First-principles data

Tl<sub>3</sub>Ag (Fm-3m) was studied in PBEsol (remark: doubtful: the cell and its end members may not have kept one structure), where its mixing energy relative to Tl and Ag in the Im-3m structure equals 115.9 meV per atom.